Task: estimate the HSE06 result for monoclinic Cu3NaF7 (C2/c, no. 15).
Answer: bulk modulus calculated with the HSE06 hybrid functional 60 GPa, shear modulus calculated with the HSE06 hybrid functional 29 GPa and modulus of elasticity (HSE06) 76 GPa

Task: estimate the r²SCAN result for tetragonal FeMn2B2 (P4/mbm, no. 127).
Answer: density 6.96 g/cc, energy relative to the most stable decomposition products 37 meV per atom, E_coh per atom 5.04 eV atom⁻¹ and Fermi-level density of states 0.52 per eV per atom

Task: estimate the r²SCAN result for Fe4Co8GaSi3 (Pm-3m).
Answer: formation energy -0.39 eV atom⁻¹

Task: estimate the r²SCAN result for Sc4Co4Ge7 (I4/mmm).
Answer: average volume per atom 15.1 A^3/atom